DFT results

* non-crystalline InGaZnO4 formed by cooling at 270 kelvin per picosecond, H atom (neighbours Zn at 1.67 Å (which has 3 O), In at 1.84 Å (5 O); nearest O at 2.54 and 2.57 Å) at interstitial H (charge -1; as H on metal; nearest metals Zn at 1.7 Å, In at 1.8 Å, Ga at 3.0 Å, Zn at 3.0 Å and Ga at 3.5 Å): LAK on r2SCAN geometries (remark: such values missed their lab check, which had only other elements; a learned potential made the glass; usually not the lowest form at this charge) quadrupole coupling C_Q of ²H 0.078 MHz, field-gradient asymmetry η 0.15